MnZnTi2O6 (space group R3), Cd substituting for Zn, 1 in 4 by HSEsol -> calculated largest energy gap near the Fermi level 3.174 eV, calculated energy of the lowest unoccupied state relative to the highest occupied state 3.174 eV, net μ_spin per cell 20 μB, largest atomic spin magnetic moment 4.536 μB